We ran DFT-r2SCAN on C-site Cl at the Si core of the vacancy-type Frank partial dislocation in SiC (P6_3mc, no. 186) (4H polytype, b = 1/4[0001], ξ along ⟨11-20⟩, faulted (0001) plane, lowest-energy core among those searched, 12.3 Å line length per defect) and found that its nearest-neighbour distance of Cl in the bulk, charge state +3 is 2.28 angstrom and its Lowdin charge of Cl, bulk defect in charge state +3 is 0.12 e.